First-principles data

| formula | case | theory | remark | transition level above valence band of amorphous SiO2 (+1/0) [eV] | transition level below conduction band of amorphous SiO2 (+1/0) [eV] |
|---|---|---|---|---|---|
| C at an interstitial site near the interface between (11-20)-oriented 4H-SiC and its SiO2 overlayer | 0.7 Å past interface 2 into the amorphous SiO2, for q = +2 bound to 1 C + 1 O, for q = -2 bound to 1 O + 2 Si | HSE | one site in one model; a metastable level; includes a wider rearrangement of the stack; this method missed its lab check | 2.46 | 5.01 |